{"formula": "Hg7 Pt1", "sg": "Fm3̄m", "xc": "MACE-MPA-0 (machine-learned potential)", "elastic stiffness coefficient c11 [GPa]": 33.28, "elastic stiffness coefficient c12 [GPa]": 32.45, "elastic stiffness coefficient c44 [GPa]": -9.91}
{"formula": "ordered NaZnAs₀.₅P₀.₅", "sg": "P4̄m2", "xc": "SevenNet-l3i5 (machine-learned potential)", "elastic stiffness coefficient c11 [GPa]": 53.39, "elastic stiffness coefficient c12 [GPa]": 59.41, "elastic stiffness coefficient c13 [GPa]": 25.85, "elastic stiffness coefficient c33 [GPa]": 86.54, "elastic stiffness coefficient c44 [GPa]": -97.65}